B3LYP-D4/C-PCM with 12 explicit outer waters predicts that the monoanion [Cu(C4H5NO4)(H2O)]⁻ in water solution (T-shaped, singlet, ligand bound by 1 amine N and 1 carboxyl O; ligand, in any protonation state: L-aspartate) has a mean bond length from Cu to the ligand's amine N of 1.954 Å, a mean bond length from Cu to the ligand's carboxyl O of 2.557 Å, a mean bond length from Cu to water of 1.942 Å, a number of hydrogen bonds donated to the outer waters of 3 and a number of hydrogen bonds accepted from the outer waters of 8.
r2SCAN gives an O atom (bonded to 1 In and 1 Ga; to 2 In and 1 Ga without the defect; 1.73 Å from the defect) at interstitial H (charge -1; as a hydroxyl; nearest metals Zn at 2.5 Å, In at 2.7 Å, In at 2.7 Å, Ga at 2.9 Å and Ga at 3.6 Å) in low-density amorphous InGaZnO4 (4.75 g/cm³) (remark: such values missed their lab check; a learned potential made the glass; it may ionize in a larger cell; metals trap two of the electrons, and in HSE06 such forms are almost never as stable as charge +1) a quadrupole coupling C_Q of ¹⁷O of -6.10 MHz and a field-gradient asymmetry η of 0.61.
r2SCAN+rVV10 predicts that the etch step PF3(g) → F (on 2 Mg) + PF2 (on 2 Mg and 1 O) (PF3 breaking its P-F bond) on (100) face of MgO with no preadsorbed species (1.41 nm² surface cell) (remark: the product is barely a minimum) has a zero-point correction to the reaction energy (from the separated reactants to the product) of 0.02 eV.
HSE06 + Boltzmann transport with a constant mean free path predicts that tetragonal Ti2Ag (I4/mmm) (r²SCAN geometry) (remark: not checked against measurements) has a transverse orbital magnetoresistance Δρ/ρ (averaged over three axes, with field times mean free path at 100 T nm) of 0.24 %, a transverse orbital magnetoresistance Δρ/ρ (averaged over three axes, with field times mean free path at 1000 T nm) of 13 %, a longitudinal orbital magnetoresistance Δρ/ρ (averaged over three axes, with field times mean free path at 100 T nm) of 0.21 % and a longitudinal orbital magnetoresistance Δρ/ρ (averaged over three axes, with field times mean free path at 1000 T nm) of 11 %.
rev-vdW-DF2 predicts that the reaction Mo(Cp)* → Mo* + (Cp)* on Mo(110) precovered with 10.7 O per nm² (1.12 nm² cell) (remark: the layer has a lower arrangement that the search missed; the saddle has no imaginary mode on a rigid slab; the layer rearranges into a higher form than its reference, and a lower one may exist; DFT didn't follow the whole path) has a Mo-C distance in the transition state (breaking bond) of 2.58 Å, a net Bader charge on the adsorbate in the transition state of 0.41 e and a zero-point correction to the forward barrier of -0.10 eV.
HSE06 predicts that a Si DB with two Si and one O nearest neighbours near the interface of Si(001)/SiO2/HfO2:Al (interface 4 (lower Si(001) face in contact with SiO2), 0.5 Å into the Si) (remark: one site in one model) has a net spin moment (charge state 0) of 1 μB, a length of the Si atom's shortest bond, to O (charge state 0) of 1.649 Å, an intrinsic atomic orbital (IAO) charge of the Si atom (charge state 0) of 0.53 e and a largest Hirshfeld spin of one atom, on Si (charge state 0) of 0.59 μB.
r2SCAN+rVV10 predicts that a metal-ferroelectric-metal stack of (001)-oriented Pca2_1 Hf0.5Zr0.5O2 and Ir(001) electrodes at zero bias (8 cation monolayers, chemically ordered, fcc Ir epitaxially strained to the ferroelectric, atomically sharp interfaces, monodomain, P referenced to the Fm-3m fluorite phase, layers counted along P) (remark: not checked against measurements; the electrode is strained by up to 7.4%; an electrode reconstructed) has a mean cation Bader charge in cation plane 1 of 2.59 e, a mean cation Bader charge in cation plane 2 of 2.67 e, a mean cation Bader charge in cation plane 3 of 2.67 e, a mean cation Bader charge in cation plane 4 of 2.67 e, a mean cation Bader charge in cation plane 5 of 2.67 e and a mean cation Bader charge in cation plane 6 of 2.67 e.
r2SCAN+SOC gives orthorhombic ZrPt (Cmcm) (at the r2SCAN equilibrium geometry, lattice constants ordered a < c < b) (remark: the lattice has imaginary phonons at 295 K in one or more functionals) a mean Fermi velocity of 5.33 ×10⁵ m/s.
r2SCAN ΔSCF on r2SCAN+rVV10 geometries gives an In atom (in C6H19HfInN3O2; bonded to 2 O and N, and to 2 O of the surface) of the adsorbed product of the step In-O-H* + Hf(NMe2)4 → In-O-Hf(NMe2)3* + HNMe2 (earlier: InMe3 binds at O-H and loses Me as CH4, then H2O replaces the grafted group's Me with OH, releasing CH4 (twice)) on OH-terminated α-cristobalite SiO2(101) bearing 4.9 single Si–OH groups per square nanometer (at a coverage of 0.61/nm²) (remark: not checked against measurements; the product may have lower forms) a core-level In 3d5/2 binding-energy shift (relative to In bonded to 3 C in gaseous InMe3) of 0.38 eV, an initial-state part of the In 3d5/2 shift (relative to In bonded to 3 C in gaseous InMe3) of 1.11 eV and a final-state (screening) part of the In 3d5/2 shift (relative to In bonded to 3 C in gaseous InMe3) of -0.73 eV.
optB88-vdW//rev-vdW-DF2 gives cyclo[CH2CHCHCH2CHCHCHCH]* + O* → cyclo[CH2CHCHCHCHCHCHCH]* + OH* on Cu(111) (remark: not checked against measurements) a reaction energy (each species adsorbed separately) of -0.70 eV.
ωB97M-V//ωB97X-D3(BJ) predicts that gaseous Ir(SiH3)(CO) (name: carbonyl(silyl)iridium) has a ground-state spin multiplicity of 1.
rev-vdW-DF2//PBE0-D3(BJ) predicts that the gas-phase reaction Ru(acac)3 → Ru(CH3C(O)CHCO)(acac)2 + CH3 (acac: acetylacetonate) (remark: not checked against measurements) has a reaction enthalpy at 298 K of 234.5 kJ/mol.
PBEsol ΔSCF on r2SCAN geometries predicts that P on Ga's site in wurtzite GaN (P63mc) (charge +2, atom: Ga with 4 N at 1.92 to 2.07 Å, 3.2 Å from the defect) (remark: such values missed their lab check, which had only other elements) has a core-level Ga 2p binding-energy shift (relative to the perfect crystal) of 0.98 eV.
r2SCAN+rVV10//rev-vdW-DF2 gives the SiBr2(CH3)2/W(110) adsorption system (remark: the same calculation in rev-vdW-DF2 missed its lab check on binding energies) a harmonic free energy of adsorption at 10 Pa (200 °C) of 0.22 eV, a harmonic free energy of adsorption at 10 Pa (300 °C) of 0.47 eV and a harmonic free energy of adsorption at 10 Pa (400 °C) of 0.72 eV.
r2SCAN predicts that B interstitial at the coincidence-site-lattice interface between RuAl(110) and Si-terminated 3C-SiC(111) (1 solute per 1.64 nm², 13:20 surface unit cell match, twist angle 16.1°, SiC strain 0.8% and -1.3%) (remark: this method missed its lab check; an idealized interface, with no sites tried inside the SiC; the host has moments that may be an artifact; a lower, rearranged form isn't counted; includes a transfer of charge that parted faces wouldn't have) has a Rice-Wang change in the work of separation per solute atom (negative if embrittling) (solute on the SiC fracture surface) of -0.08 eV and a change in the work of separation per area (solute on the SiC fracture surface) of -0.01 J/m².
r2SCAN+rVV10 predicts that atomic F adsorbed on bare α-Al2O3(1-102) (surface coverage 0.82 /nm²) (remark: the gap nearly closes, so it's sensitive to the cell and method) has a deformation energy of the surface of 1.46 eV, an interaction energy of the deformed adsorbate and surface of -4.38 eV, a nonlocal dispersion term of the adsorption energy of -0.06 eV, a zero-point energy change on adsorption of 0.06 eV and a highest harmonic wavenumber of the adsorbate of 790 cm-1.
HSE06 on r2SCAN geometries predicts that an H atom (neighbours Zn at 2.04 Å (which has 5 O), Ga at 2.14 Å (5 O); nearest O at 2.18 and 2.36 Å) with the most spin in its sphere at interstitial H (charge 0; as H on metal; nearest metals Zn at 2.0 Å, Ga at 2.1 Å, Ga at 2.6 Å, Ga at 2.9 Å and Ga at 3.2 Å) in amorphous In-Ga-Zn oxide (In:Ga:Zn = 1:4:1) (remark: a learned potential made the glass; this form is never the stable one in HSE06) has an isotropic ¹H hyperfine coupling of 1167 MHz, a principal ¹H hyperfine value (smallest in size) of 1163 MHz, a principal ¹H hyperfine value (middle in size) of 1169 MHz and a principal ¹H hyperfine value (largest in size) of 1169 MHz.
HSE06 predicts that near-interfacial V_O defect with one H atom added, a-Al2O3 on a-InGaZn4O7 (within non-crystalline Al2O3, 0.1 Å from interface no. 1) (remark: one site in one model; a nearby site is lower; a lower state of another sort isn't counted; a lower structure may be missing; the passivant doesn't stay bonded at the defect; includes a wider rearrangement of the stack; not checked against measurements) has a passivation reaction energy (negative if exothermic) exchanging atoms with H2 molecules (Fermi level at mid-gap of amorphous InGaZn4O7) of -0.91 eV.
r2SCAN+rVV10 predicts that the reaction Ga(hfac)3* + 3 H* (on O) → Ga vacancy holding 3 H + Ga(hfac)3(g) at a top Ga atom (originally bonded to 3 O) on bare β-Ga2O3(010) (1.37 nm² cell) (remark: not checked against measurements; crowded by its periodic images; the surface is metastable, as it has a lower form) has a desorption energy of the etch product of 3.94 eV.
r2SCAN+rVV10 gives a free-standing (111) slab of polar orthorhombic (Pca21) ZrO2 with 2 cation layers (c-axis polarization, per 46 Å² cell: 1 extra F⁻ on the positive side, 1 F in place of O on the negative side) (remark: not checked against measurements) a mean bond length of O bound to 4 cations (at the polarization's positive face) of 2.19 Å and a mean Bader charge of O bound to 4 cations (at the polarization's positive face) of -1.35 e.
r2SCAN gives one H substituting for O in amorphous In-Ga-Zn oxide (In:Ga:Zn = 1:1:2) (q = -1, H–Zn = 1.65 and 1.67 Å, nearest O at 2.88 Å from H) (remark: a learned potential made the glass; this method's wavenumbers just missed their lab check) a highest harmonic wavenumber of H of 1452 cm-1 and a Bader charge of H of -0.42 e.
PBE0-D3(BJ) gives gaseous Co(nacnac)3 (nacnac: N,N'-dimethyl-2,4-pentanediiminato) a shortest Co-N distance (centre to ligand) of 1.952 Å, a longest Co-N distance (centre to ligand) of 1.998 Å, an intrinsic atomic orbital charge on the central Co of 1.17 e and a Bader charge on the central Co of 1.34 e.
optB88-vdW//rev-vdW-DF2 gives the reaction Ru(EtCp)(dmpd)* → Ru(EtCp)* + dmpd* on Ru(0001) precovered with 0.6 (EtCp) per nm² (1.59 nm² cell, dmpd: 2,4-dimethylpentadienyl) (remark: the same calculation in rev-vdW-DF2 missed its lab check on clean surfaces' barriers; any barrier to entering the layer is left out; only an estimate, as no saddle converged) an energy of the transition state relative to the gas-phase reactant of -0.48 eV.
LAK on r2SCAN geometries gives R3m InGaZnO4 with 11.1% of the Ga atoms replaced by Ti (1.4×10²¹ cm⁻³) (crystalline, Ga and Zn in distinct layers, ordered neutral dopants, lattice constants fixed at pristine r2SCAN values, SOC neglected) (remark: not checked against measurements) a spectral weight kept by the unfolded band (at the Fermi surface) of 70 %, a share of the band on Ti (at the Fermi surface) of 19 % and a share of the band on the replaced atom before doping (at the Fermi surface) of 1.9 %.
ωB97X-D3(BJ) gives gaseous Si(nPr)F2 (name: difluoro(propyl)silicon) a Hirshfeld charge on the Si atom of 0.41 e, a Hirshfeld charge on the propyl ligand of 0.00 e, a Hirshfeld charge on each F atom of -0.20 e, a Hirshfeld spin population on the Si atom of 0.72, a Hirshfeld spin population on the propyl ligand of 0.16 and a Hirshfeld spin population on each F atom of 0.06.
HSE06-D3(BJ)//r2SCAN+rVV10 gives the etch step (*N)2(*NH)Si(NH2) + HBr(g) → (*N)2(*NH)SiBr + NH3(g) (HBr replacing NH2) on β-Si3N4(0001) with 6.0 × 10^14 cm⁻² NH2 and 6.0 × 10^14 cm⁻² NH (1.50 nm² surface cell) (remark: r2SCAN+rVV10 missed its lab check on barriers; a higher saddle may lie on the way; the saddle covers only a later part of the step; the saddle covers only part of the step) a reverse barrier (from the adsorbed products) of 1.51 eV.
HSE06 (partly with r2SCAN force constants) + T-matrix and Boltzmann transport gives Mn_Si in diamond cubic Si (Fd-3m) (uncharged, 3 unpaired e⁻) (remark: the same calculation in r2SCAN missed its lab check; leaves out scattering by the defect's spin or reorientation; rough, as its electronic state depends on the k-points) a threshold defect concentration (lowering the lattice thermal conductivity at 300 K by 10%) of 6.8e+17 cm⁻³ and a threshold defect concentration (lowering the lattice thermal conductivity at 300 K by 50%) of 2.1e+19 cm⁻³.
RPBE//rev-vdW-DF2 gives the elementary step HI(ads) → H(ads) + I(ads) on the Si-terminated (011) surface of MnP-type RhSi (axes b < a < c) (remark: the saddle is mainly another motion than the bond's breaking) an activation barrier from the adsorbed reactant of 0.00 eV and an energy of the transition state relative to the gas-phase reactant of 0.07 eV.
RPBE//rev-vdW-DF2 gives the reaction Mo(N(CH3)2)4(g) + 2 SiH4(g) → MoSi2(s) + 4 CH3NCH2(g) + 6 H2(g) (remark: this method missed its lab check, putting depositions too far uphill) an electronic reaction energy of 0.94 eV, a reaction free energy with each gas at 1 bar (200 °C) of -4.23 eV, a reaction free energy with each gas at 1 bar (300 °C) of -5.14 eV and a reaction free energy with each gas at 1 bar (400 °C) of -6.07 eV.
harmonic transition-state theory on optB88-vdW//rev-vdW-DF2 predicts that the formation of SiH3SiH2* and SiH2* from SiH3SiH2SiH2* on (021)-oriented C49-TiSi2 with silicon termination (axis convention a < c < b) (remark: the same calculation in rev-vdW-DF2 missed its lab check on barriers) has a log10 of the forward rate constant in s⁻¹ (200 °C) of 5.9, a log10 of the forward rate constant in s⁻¹ (300 °C) of 7.1, a log10 of the forward rate constant in s⁻¹ (400 °C) of 8.0 and a log10 of the backward rate constant in s⁻¹ (300 °C, per site at unit coverages) of 5.3.
ωB97M-V/SMD//B3LYP-D4 gives the first transition state in the aqueous cleavage of the Si-O bond of Si(CH3)2(OH)-OSi(OH)3 (a cluster model of a low-k organosilicate) by HF (3 further explicit waters, etchant at 1 mol/L, associative path; at this point: Si-F forms) a Si-O Wiberg bond order (bond to the leaving group) of 0.60, an intrinsic atomic orbital charge on the central Si of 1.70 e, an intrinsic atomic orbital charge on the leaving O of -1.03 e and a Si-F Wiberg bond order (forming bond) of 0.20.
PBEsol gives P21/c HfO2 co-doped with 12.5% Al and 6.25% Ge on the cation sublattice, charge-compensated by vacancies on 3.12% of O sites (relaxed lattice parameters and positions (zero stress), one Hf26Al4Ge2O62 SQS, no configurational averaging) a mean static permittivity (at fixed strain) of 18.8, a lowest principal static permittivity (at fixed strain) of 16.4, a middle principal static permittivity (at fixed strain) of 19.4 and a highest principal static permittivity (at fixed strain) of 20.5.